First-principles data

the gas-phase dissociation VS → V + S was studied in B2GP-PLYP-D3(BJ)//ωB97X-D3(BJ) (remark: not checked against measurements; a ground state's spin is unsure), where its ΔE_diss(0 K) equals 4.12 eV. FCN → CF + N (gas phase) (parent molecule: cyanogen fluoride) was studied in B2GP-PLYP-D3(BJ)//ωB97X-D3(BJ) (remark: not checked against measurements), where its ΔE_diss(0 K) equals 7.21 eV. the gas-phase dissociation SiPh(OMe) → Si(OMe) + Ph was studied in B2GP-PLYP-D3(BJ)//ωB97X-D3(BJ) (remark: not checked against measurements), where its ΔE_diss(0 K) equals 3.72 eV. the gas-phase dissociation W(PH3) → W + PH3 was studied in CCSD(T)//ωB97X-D3(BJ) (remark: not checked against measurements; includes a large, rough spin-orbit shift; a ground state's spin is unsure; the neutral has a lower form), where its ΔE_diss(0 K) equals 0.87 eV. Within ωB97M-V//ωB97X-D3(BJ), the gas-phase dissociation AlH2Et → AlHEt + H (remark: not checked against measurements) is found to have a ΔE_diss(0 K) of 3.66 eV. Within B2GP-PLYP-D3(BJ)//ωB97X-D3(BJ), the gas-phase dissociation SiF4(NMe3) → SiF3(NMe3) + F (remark: not checked against measurements) is found to have a ΔE_diss(0 K) of 6.73 eV. SnH2Br → SnH2 + Br (gas phase) was studied in r2SCAN-D4//ωB97X-D3(BJ) (remark: not checked against measurements), where its ΔE_diss(0 K) equals 2.55 eV. Within ωB97M-V//ωB97X-D3(BJ), SiF(OH)3 → Si(OH)3 + F (gas phase) (remark: not checked against measurements) is found to have a ΔE_diss(0 K) of 7.06 eV. POCl3 → POCl2 + Cl (gas phase) was studied in B2GP-PLYP-D3(BJ)//ωB97X-D3(BJ) (remark: not checked against measurements), where its ΔE_diss(0 K) equals 3.59 eV. the gas-phase dissociation AlMe(OSiMe3) → Al(OSiMe3) + CH3 was studied in B2GP-PLYP-D3(BJ)//ωB97X-D3(BJ) (remark: not checked against measurements), where its ΔE_diss(0 K) equals 1.34 eV. the gas-phase dissociation SnMe(SiH3) → SnMe + SiH3 was studied in CCSD(T)//ωB97X-D3(BJ) (remark: not checked against measurements), where its ΔE_diss(0 K) equals 2.18 eV. Within ωB97M-V//ωB97X-D3(BJ), the gas-phase dissociation AlF(OH)2 → AlF(OH) + OH (remark: not checked against measurements) is found to have a ΔE_diss(0 K) of 5.52 eV. the gas-phase dissociation CBr2I2 → CBrI2 + Br was studied in ωB97M-V//ωB97X-D3(BJ) (remark: not checked against measurements), where its ΔE_diss(0 K) equals 2.17 eV. Within PBE0-D3(BJ)//ωB97X-D3(BJ), Hf(O)H2 → Hf(O)H + H (gas phase) (remark: not checked against measurements) is found to have a ΔE_diss(0 K) of 2.86 eV. the gas-phase dissociation As(SiMe3)Cl2 → AsCl2 + SiMe3 was studied in B2GP-PLYP-D3(BJ)//ωB97X-D3(BJ) (remark: not checked against measurements), where its ΔE_diss(0 K) equals 2.77 eV. Within CCSD(T)//ωB97X-D3(BJ), the gas-phase dissociation TaClBr → TaCl + Br (remark: not checked against measurements; includes a large, rough spin-orbit shift; a ground state's spin is unsure) is found to have a ΔE_diss(0 K) of 4.33 eV. Within ωB97M-V//ωB97X-D3(BJ), TaH2F3 → TaHF3 + H (gas phase) (remark: not checked against measurements) is found to have a ΔE_diss(0 K) of 2.78 eV. the gas-phase dissociation WF4 → WF3 + F was studied in B2GP-PLYP-D3(BJ)//ωB97X-D3(BJ) (remark: not checked against measurements; a ground state's spin is unsure), where its ΔE_diss(0 K) equals 5.47 eV. Within B2GP-PLYP-D3(BJ)//ωB97X-D3(BJ), SeO(OH)2 → Se(OH)2 + O (gas phase) (remark: not checked against measurements) is found to have a ΔE_diss(0 K) of 4.06 eV. the gas-phase dissociation InH2(iPr) → InH(iPr) + H was studied in ωB97M-V//ωB97X-D3(BJ) (remark: not checked against measurements), where its ΔE_diss(0 K) equals 3.00 eV. RuClBr2 → RuBr2 + Cl (gas phase) was studied in CCSD(T)//ωB97X-D3(BJ) (remark: not checked against measurements), where its ΔE_diss(0 K) equals 2.47 eV. the gas-phase dissociation Ti(OtBu)3 → Ti(OtBu)2 + OtBu was studied in ωB97M-V//ωB97X-D3(BJ) (remark: not checked against measurements), where its ΔE_diss(0 K) equals 4.72 eV. Within ωB97M-V//ωB97X-D3(BJ), the gas-phase dissociation ZrCpF3 → ZrF3 + Cp (remark: not checked against measurements) is found to have a ΔE_diss(0 K) of 4.19 eV. Within B2GP-PLYP-D3(BJ)//ωB97X-D3(BJ), the gas-phase dissociation Ru(allyl)Br(CO) → Ru(allyl)(CO) + Br (remark: not checked against measurements) is found to have a ΔE_diss(0 K) of 3.65 eV. the unimolecular gas-phase decomposition of AlCl3(PH3) to AlCl3 + PH3 was studied in r2SCAN-D4//ωB97X-D3(BJ) (remark: not checked against measurements), where its ΔE_diss(0 K) equals 0.81 eV. AsOF → AsO + F (gas phase) was studied in PBE0-D3(BJ)//ωB97X-D3(BJ) (remark: not checked against measurements), where its ΔE_diss(0 K) equals 4.73 eV. TiCl3(OSiH3) → TiCl2(OSiH3) + Cl (gas phase) was studied in CCSD(T)//ωB97X-D3(BJ) (remark: not checked against measurements; some of this molecule's thresholds have a large triples correction), where its ΔE_diss(0 K) equals 4.06 eV. the unimolecular gas-phase decomposition of CuCl(OH2) to CuCl + H2O was studied in PBE0-D3(BJ)//ωB97X-D3(BJ) (remark: not checked against measurements), where its ΔE_diss(0 K) equals 1.16 eV. Within r2SCAN-D4//ωB97X-D3(BJ), the gas-phase dissociation WO2Cl → WOCl + O (remark: not checked against measurements) is found to have a ΔE_diss(0 K) of 7.33 eV. the gas-phase dissociation MoCl2(NCMe)2 → MoCl(NCMe)2 + Cl (NCMe: acetonitrile) was studied in ωB97M-V//ωB97X-D3(BJ) (remark: not checked against measurements), where its ΔE_diss(0 K) equals 4.64 eV. Within PBE0-D3(BJ)//ωB97X-D3(BJ), the gas-phase dissociation SiI(OMe)2 → SiI(OMe) + OCH3 (remark: not checked against measurements) is found to have a ΔE_diss(0 K) of 2.88 eV. Within PBE0-D3(BJ)//ωB97X-D3(BJ), the unimolecular gas-phase decomposition of BF2(NH3) to BF2 + NH3 (remark: not checked against measurements) is found to have a ΔE_diss(0 K) of 0.85 eV.